HSE gives Na6O(SO4)2 (Fm-3m) a computed Eg^dir of 4.79 eV.
HSE predicts that Ga4Ge9P10Te3 (Pm-3) has a computed Eg^dir of 0.55 eV.
HSE predicts that IrSbTe (P213) has a computed Eg^dir of 1.61 eV and a computed band gap with SOC of 1.19 eV.
HSE gives nickel titanium fluoride (NiTiF8) (C2/c) a computed Eg^dir of 3.56 eV.
HSE gives K2BiS2 (P21/c) a computed Eg^dir of 2.24 eV.
r²SCAN predicts that K2Ba10Si4O18(O2) (P4/m) has a computed Eg^dir of 2.15 eV.
When MgSe (zinc blende, F-43m) is measured, the band gap is 4.05 eV (300 K). HSE predicts that magnesium selenide (MgSe) (Cmcm) has a computed Eg^dir of 2.66 eV.
HSE predicts that thallium barium rhenium oxide (TlBa2ReO6) (R-3) has a computed Eg^dir of 2.29 eV.
HSE gives Y4Mg4ON2Se5BrF (P-1) a computed Eg^dir of 3.61 eV.
r²SCAN predicts that sodium superoxide (NaO2) (Pnma) has a computed Eg^dir of 0.77 eV.
Experiment gives MgSiO3 (enstatite, Pbca) a band gap of 8.8 eV (300 K, normal-incidence specular reflectance). HSE predicts that high-pressure clinoenstatite (magnesium metasilicate) (C2/c) has a computed Eg^dir of 6.78 eV.
HSE predicts that HfS2 (P-3m1) has a computed Eg^dir of 2.87 eV.
HSE predicts that Ti12O23(O2) (C2/m) has a computed Eg^dir of 3.89 eV.
r²SCAN predicts that actinium oxide (Ac2O3) (P-3m1) has a computed Eg^dir of 4.33 eV.
HSE gives GdMg3Be(BF4)7F4 (P1) a computed Eg^dir of 8.76 eV.
HSE gives strontium manganese oxide (Sr3Mn2O8) (R-3m) a computed Eg^dir of 3.64 eV and a computed band gap with SOC of 3.64 eV.
r²SCAN+rVV10 gives Zn2Sb(BO3)3 (C2/c) a computed Eg^dir of 3.16 eV.
HSE gives barium mercury sulfide (BaHgS2) (Pmc21) a computed Eg^dir of 2.10 eV and a computed band gap with SOC of 2.08 eV.
HSE predicts that barium hafnium sulfide (Ba16Hf8S35) (C2) has a computed Eg^dir of 1.05 eV.
HSE predicts that Hg2OCl2 (P-1) has a computed Eg^dir of 2.74 eV and a computed band gap with SOC of 2.73 eV.
HSEsol gives CaCdBe(SO4)F4 (I-4m2) a computed Eg^dir of 6.61 eV, a ρ_calc of 3.89 g/cm³ and a formation energy with respect to competing phases of 29 meV per atom.
HSE predicts that rubidium lithium silicide (Rb27Li5Si32) (P1) has a computed Eg^dir of 2.09 eV, a computed band gap with SOC of 2.06 eV, a ρ_calc of 2.50 g/cm³ and a formation energy with respect to competing phases of 10 meV per atom.
HSE predicts that lanthanum uranium oxide (LaUO4) (I41/amd) has a computed Eg^dir of 2.72 eV.
HSE predicts that AgInSi2O6 (C2/c) has a computed Eg^dir of 3.82 eV, a computed band gap with SOC of 3.70 eV, a ρ_calc of 5.17 g/cm³ and a formation energy with respect to competing phases of 28 meV per atom.